{"compound": "Ge4 Li5 Pt2", "space_group": "P-3m1, no. 164", "system": "spin-orbit: if heavy", "method": "Eliashberg theory (on r2SCAN's linear response, with PBEsol's spin-orbit correction)", "T_c (isotropic Migdal–Eliashberg) [K]": 1.2, "anisotropic Eliashberg T_c (r2SCAN, with any spin-orbit correction) [K]": 1.4, "λ_ep": 0.57, "logarithmic average phonon frequency ω_log in r2SCAN, including any spin-orbit correction [meV]": 9.9, "electronic heat capacity coefficient calculated with r2SCAN, after any correction for spin-orbit interaction [mJ/(mol K²)]": 8.53, "defect-free London length λ_L calculated with r2SCAN, including the spin-orbit correction if any [nm]": 53}
{"compound": "Al1 B1 S3", "space_group": "Cc, no. 9", "method": "r²SCAN", "bulk elastic modulus [GPa]": 38}
{"compound": "Au6 Cd1 Y2", "space_group": "I4/mmm, no. 139", "system": "(110) surface plane", "method": "r²SCAN", "work function [eV]": 4.01}
{"compound": "Bi3 Lu1 Sr3", "space_group": "Pnma, no. 62", "method": "derived from AMSET without the carriers' screening of phonons (r2SCAN's bands fitted to HSE06's, with spin-orbit coupling), and from the phonons' Boltzmann equation (r2SCAN+rVV10)", "n-type zT_max at 600 K with κ_lat extrapolated from 300 K": 0.51}
{"compound": "wurtzite BeTe", "method": "r²SCAN", "theoretical direct band gap [eV]": 3.21, "observed": "BeTe (F-43m): smallest direct gap = 4.1 eV (298 K)"}
{"compound": "Mo1 O6 Pb1 Zr1", "space_group": "R3m, no. 160", "method": "HSE06", "theoretical E_g [eV]": 3.17}
{"compound": "As3 In4 Te1", "space_group": "I-42m, no. 121", "method": "the bands' velocities (r2SCAN, with PBEsol's spin-orbit correction)", "r2SCAN plasma frequency [eV]": 3.51}
{"compound": "O2 S1 Sc2", "space_group": "P-3m1, no. 164", "method": "r²SCAN", "ΔH_f [eV per atom]": -3.33, "observed": "O2 S1 Sc2 (hexagonal, P63/mmc): formation enthalpy = -1828 kJ/mol (298 K)"}
{"compound": "As6 Be1 Zn8", "space_group": "Pmma, no. 51", "method": "HSE06", "theoretical E_g [eV]": 0.59}
{"compound": "BaSnIr2O6", "space_group": "C2/m", "method": "HSE06", "theoretical E_g [eV]": 3.03}
{"compound": "Ag1 Sc1 Te3 Zn1", "space_group": "R3m, no. 160", "method": "TASK", "theoretical E_g [eV]": 1.28}
{"compound": "In1 Ni4 Sc1", "space_group": "F-43m, no. 216", "method": "r²SCAN", "width of the photon-energy range with indefinite permittivity [eV]": 0.00, "CIELAB chroma": 4, "CIE L*": 77, "CIELAB red–green component": 2, "b* value": 3, "minimum plasma energy over polarizations [eV]": 3.51}